{"formula": "solid In(iPr-guan)(NMe2)2", "case": "hypothetical molecular crystal, P21/c, primitive cell containing 4 f.u., structure prototype: the Ga analog", "xc": "rev-vdW-DF2", "remark": "this method missed its lab check on differences between like compounds; the real compound may be bridged, and far less volatile; this functional's sublimation energies depend on the pseudopotentials", "electronic sublimation energy (no vibrational corrections) [kJ/mol]": 116.9, "estimated sublimation enthalpy ΔH_sub at 298 K (static ΔE_sub − 2RT) [kJ/mol]": 111.9, "energy cost of breaking up the lattice into free molecules without geometry relaxation [kJ/mol]": 125.9, "ΔE_intra (crystal conformation → relaxed gas-phase conformation) [kJ/mol]": -9.0}
{"formula": "solid Nb(acac)(OMe)3Cl", "case": "molecular solid, SG Pbca, 8 f.u./cell", "xc": "r²SCAN-D4//rev-vdW-DF2", "remark": "the same calculation in rev-vdW-DF2 missed its lab check on differences between like compounds", "electronic sublimation energy (no vibrational corrections) [kJ/mol]": 116.9, "estimated sublimation enthalpy ΔH_sub at 298 K (static ΔE_sub − 2RT) [kJ/mol]": 111.9, "D4 dispersion contribution to the static sublimation energy [kJ/mol]": 58.8}
{"formula": "solid C3H9NOSi (SMILES CC(C)=NO[SiH3])", "case": "molecular crystal, space group P21/c, Z = 4 in the primitive cell", "xc": "PBE0-D4//rev-vdW-DF2", "remark": "the same calculation in rev-vdW-DF2 missed its lab check on differences between like compounds", "electronic sublimation energy (no vibrational corrections) [kJ/mol]": 60.6, "ΔH_sub(298 K) [kJ/mol]": 54.9, "D4 dispersion contribution to the static sublimation energy [kJ/mol]": 57.0}
{"formula": "solid Zr(C12H26N2O2)(OiPr)2 (C12H26N2O2 has SMILES CN(CCN(C)CC(C)(C)[O-])CC(C)(C)[O-])", "case": "molecular crystal, space group P-1, 2 formula units per primitive cell, hypothetical packing copied from the Ti analogue", "xc": "rev-vdW-DF2", "remark": "this method missed its lab check on differences between like compounds; this functional's sublimation energies depend on the pseudopotentials", "electronic sublimation energy (no vibrational corrections) [kJ/mol]": 121.4, "estimated sublimation enthalpy ΔH_sub at 298 K (static ΔE_sub − 2RT) [kJ/mol]": 116.4, "energy cost of breaking up the lattice into free molecules without geometry relaxation [kJ/mol]": 128.4, "ΔE_intra (crystal conformation → relaxed gas-phase conformation) [kJ/mol]": -7.0}